We ran r²SCAN+rVV10 on C34H26 (P-1) and found that its conduction-band density-of-states effective mass is 5.0 mₑ, its Nc at 300 K is 2.8e+20 cm⁻³, its ΔE to next CB is 0.64 eV, its hole effective mass is 5.1 mₑ, its hole density-of-states effective mass is 5.8 mₑ and its effective valence band density of states (300 K) is 3.5e+20 cm⁻³.